Calculated properties

According to DFT (r2SCAN), ZrNbW₆ (P4/mmm) has an absorption of a small sphere in water (400 to 700 nm) of 12 μm²/μm³ and an absorption of a small sphere in water (700 to 1350 nm) of 4.4 μm²/μm³.